Computed values

Crystal	Space group	Case	Functional	Remark	ΔE_f [eV]
SiO2	P1	neutral boron at an interstitial site, 24-atom cell, Si-rich	TM	doubtful: it includes the strain energy of another functional's geometry	3.51
Fr2NbSeBr5	I4mm	neutral bromine-on-niobium antisite, 36-atom cell, from the pure elements	r2SCAN+SOC	doubtful: it includes the strain energy of another functional's geometry	7.62
Sn5Ge2Si5	P3m1	neutral silicon vacancy (site 3 of 5), 36-atom cell, from the pure elements	DFT-r2SCAN	-	1.93
InAl2P3	P3m1	neutral Al vacancy (site 1 of 4), 48-atom cell, from the pure elements	DFT-HSE06	doubtful: it includes the strain energy of another functional's geometry	5.51